First-principles data

Q: What does r2SCAN with spin–orbit coupling give for orthorhombic EuAg2SiS4 [#23]?
A: The orbital moment of Eu for a-axis magnetisation is -0.019 μB and the orbital magnetic moment of europium with spins along the b axis is -0.014 μB.

Task: estimate the r2SCAN with spin–orbit coupling result for monoclinic Bi2FeO(SeO3)2Cl3 [#11].
Answer: orbital magnetic moment of iron with spins along the b axis 0.015 μB and Fe orbital magnetic moment (spin quantization axis along [0.84 0 1]) 0.015 μB

Q: What does r2SCAN with spin–orbit coupling give for tetragonal CoNi9Pt2 [#123]?
A: The mL(Pt) with spins along the c direction is 0.109 μB and the Pt orbital moment for magnetization along [110] is 0.110 μB.

Q: What does r2SCAN with spin–orbit coupling give for trigonal Ti6Nb2Mo [#164]?
A: The mL(Mo) with spins along the c direction is 0.000 μB and the orbital moment of Mo for a-axis magnetisation is -0.002 μB.

Task: estimate the r2SCAN with spin–orbit coupling result for β-ferric orthophosphate.
Answer: mL(Fe) with spins along the c direction 0.014 μB and orbital moment of Fe for a-axis magnetisation 0.014 μB

Q: What does r2SCAN with spin–orbit coupling give for tetragonal CoRh2Zn [#123]?
A: The mL(Co) with spins along the c direction is 0.069 μB, the mL(Rh) with spins along the c direction is 0.070 μB and the orbital moment of Rh for a-axis magnetisation is 0.062 μB.

Task: estimate the r2SCAN with spin–orbit coupling result for tetragonal HfNbMn2 [#139].
Answer: mL(Mn) with spins along the c direction -0.013 μB and orbital moment of Mn for a-axis magnetisation -0.007 μB

Q: What does r2SCAN with spin–orbit coupling give for MnTaO4 [C2/m]?
A: The Mn orbital magnetic moment (spin quantization axis along [1 0 0.05]) is -0.026 μB.

Task: estimate the r2SCAN with spin–orbit coupling result for orthorhombic La2MnNi9 [#65].
Answer: orbital moment of La for a-axis magnetisation -0.007 μB, orbital moment of Mn for a-axis magnetisation 0.019 μB, mL(La) with spins along the c direction -0.007 μB and mL(Mn) with spins along the c direction 0.012 μB

Task: estimate the r2SCAN with spin–orbit coupling result for trigonal TlMnRuO6 [#149].
Answer: Mn orbital magnetic moment (spin quantization axis along [0 0.12 1]) -0.018 μB, Ru orbital magnetic moment (spin quantization axis along [0 0.12 1]) -0.018 μB, Mn orbital magnetic moment (spin quantization axis along [0 1 −0.13]) -0.017 μB, Ru orbital magnetic moment (spin quantization axis along [0 1 −0.13]) -0.012 μB and O orbital magnetic moment (spin quantization axis along [0 1 −0.13]) 0.003 μB

Q: What does r2SCAN with spin–orbit coupling give for FrRhF6 [R-3]?
A: The mL(Rh) with spins along the c direction is -0.007 μB and the orbital moment of F for a-axis magnetisation is 0.014 μB.

Q: What does r2SCAN with spin–orbit coupling give for tetragonal Mn2CuAl3 [#123]?
A: The mL(Mn) with spins along the c direction is 0.017 μB and the orbital moment of Mn for a-axis magnetisation is 0.013 μB.

Q: What does r2SCAN with spin–orbit coupling give for V2Rh3In [P4/mmm]?
A: The orbital moment of V for a-axis magnetisation is 0.002 μB.

Q: What does r2SCAN with spin–orbit coupling give for Ni2Pt [Pnma]?
A: The orbital moment of Pt for a-axis magnetisation is 0.112 μB and the mL(Pt) with spins along the c direction is 0.104 μB.

Q: What does r2SCAN with spin–orbit coupling give for tetragonal TiNbPt6 [#123]?
A: The mL(Ti) with spins along the c direction is 0.017 μB, the orbital moment of Ti for a-axis magnetisation is 0.008 μB and the orbital moment of Nb for a-axis magnetisation is -0.003 μB.

Task: estimate the r2SCAN with spin–orbit coupling result for tetragonal ScFe4Sn6 [#121].
Answer: mL(Fe) with spins along the c direction 0.062 μB, orbital moment of Sc for a-axis magnetisation 0.007 μB and orbital moment of Fe for a-axis magnetisation 0.075 μB

Task: estimate the r2SCAN with spin–orbit coupling result for tetragonal MnCu5In2 [#123].
Answer: mL(Mn) with spins along the c direction 0.012 μB and orbital moment of Mn for a-axis magnetisation 0.009 μB

Q: What does r2SCAN with spin–orbit coupling give for monoclinic La2MnFe2 [#12]?
A: The orbital magnetic moment of lanthanum with spins along the b axis is -0.014 μB, the orbital magnetic moment of manganese with spins along the b axis is -0.011 μB, the orbital magnetic moment of iron with spins along the b axis is 0.045 μB, the La orbital magnetic moment (spin quantization axis along [1 0 0.89]) is -0.008 μB, the Mn orbital magnetic moment (spin quantization axis along [1 0 0.89]) is 0.002 μB and the Fe orbital magnetic moment (spin quantization axis along [1 0 0.89]) is 0.045 μB.

Task: estimate the r2SCAN with spin–orbit coupling result for FeNi12Ga3 [P4/mmm].
Answer: mL(Fe) with spins along the c direction 0.050 μB and orbital moment of Fe for a-axis magnetisation 0.048 μB

Task: estimate the r2SCAN with spin–orbit coupling result for rhombohedral Y2Ru3Zn [#166].
Answer: mL(Ru) with spins along the c direction 0.034 μB, orbital moment of Y for a-axis magnetisation -0.005 μB and orbital moment of Ru for a-axis magnetisation 0.040 μB

Q: What does r2SCAN with spin–orbit coupling give for orthorhombic MnRh4Zn3 [#47]?
A: The orbital magnetic moment of manganese with spins along the b axis is 0.030 μB and the mL(Mn) with spins along the c direction is 0.022 μB.

Task: estimate the r2SCAN with spin–orbit coupling result for NbMnAl2 [P4/mmm].
Answer: mL(Mn) with spins along the c direction 0.021 μB and orbital moment of Mn for a-axis magnetisation 0.013 μB

Q: What does r2SCAN with spin–orbit coupling give for Mg4MnN4 [P-1]?
A: The Mn orbital magnetic moment (spin quantization axis along [1 −0.35 0.02]) is -0.021 μB and the Mn orbital magnetic moment (spin quantization axis along [0.05 1 −0.80]) is -0.014 μB.

Q: What does r2SCAN with spin–orbit coupling give for monoclinic KPbMnCl6 [#15]?
A: The Mn orbital magnetic moment (spin quantization axis along [1 0 −0.43]) is -0.007 μB and the Mn orbital magnetic moment (spin quantization axis along [1 0 0.78]) is 0.004 μB.